Calculations on Re diffusion along the Σ3 (112)[1-10] symmetric tilt grain boundary in bcc Mo with RPBE (remark: the same calculation in r2SCAN missed its lab check) yield a segregation energy referenced to the solute's lowest-energy site in bulk Mo (negative values favor segregation) of -0.15 eV.

Calculations on sulfur diffusion along the CSL heterointerface of Mo(110) and Ti-terminated TiN(111) (matched at 14:13 surface cells, rotated by 0.8°, TiN strained by 0.2% and -2.7%) with r²SCAN (remark: this method missed its lab check; an idealized interface) yield a segregation energy referenced to the solute's lowest-energy site in bulk Mo (negative values favor segregation) of -1.47 eV.